{"compound": "cation-anion co-doped Hf0.5Zr0.5O2 (Gd on 12.5% of metal sites, F on 6.25% of anion sites) in the antipolar orthorhombic Pbca phase", "system": "fully relaxed, single Hf14Zr14Gd4O60F4 SQS", "method": "r2SCAN+rVV10", "O effective coordination number": 3.4, "mean bond length of oxygen atoms [Å]": 2.149, "F effective coordination number": 2.9, "mean bond length of fluorine atoms [Å]": 2.246}
{"compound": "tetragonal (P42/nmc) HfO2 co-doped with 12.5 at.% Sc and 6.25 at.% W (cation basis)", "system": "fully relaxed, single Hf26Sc4W2O64 SQS", "method": "r2SCAN+rVV10", "remark": "the tetragonal cell is distorted, and is tetragonal only on average; the atoms moved further after the cell was relaxed, which leaves some stress", "O effective coordination number": 3.2, "mean bond length of oxygen atoms [Å]": 2.110}
{"compound": "Pbcn-phase Hf0.75Zr0.25O2 with Ba substituting 3.12% of the cations, compensated by O vacancies at 1.56% of O sites", "system": "fully relaxed, single Hf23Zr8BaO63 SQS", "method": "r2SCAN+rVV10", "O effective coordination number": 2.8, "mean bond length of oxygen atoms [Å]": 2.084}
{"compound": "polar orthorhombic (Pca21) Hf0.5Zr0.5O2 with Na on 6.25% of the cation sites and compensating vacancies on 4.69% of the O sites", "system": "stress-free, one quasi-random Hf15Zr15Na2O61 cell", "method": "r2SCAN+rVV10", "O effective coordination number": 3.3, "mean bond length of oxygen atoms [Å]": 2.132}
{"compound": "Al/H co-substituted polar orthorhombic Hf0.5Zr0.5O2, Al at 6.25% of the cation sublattice and H at 3.12% of the anion sublattice", "system": "fully relaxed, single Hf15Zr15Al2O62H2 SQS", "method": "r2SCAN+rVV10", "O effective coordination number": 3.3, "mean bond length of oxygen atoms [Å]": 2.113, "H effective coordination number": 2.7, "mean bond length of hydrogen atoms [Å]": 2.064}
{"compound": "polar orthorhombic (Pca21) ZrO2 with Al on 6.25% of the cation sites and Ta on 6.25% of the cation sites", "system": "clamped to the polar phase's (001) plane at +2% biaxial strain, in its own lowest orientation, one quasi-random Zr28Al2Ta2O64 cell", "method": "r2SCAN+rVV10", "O effective coordination number": 3.1, "mean bond length of oxygen atoms [Å]": 2.114}
{"compound": "zinc blende ZnO with Na on 8.33% of the cation sites and Ga on 8.33% of the cation sites", "system": "stress-free, one quasi-random Zn40Na4Ga4O48 cell", "method": "r2SCAN+rVV10", "O effective coordination number": 3.8, "mean bond length of oxygen atoms [Å]": 1.960}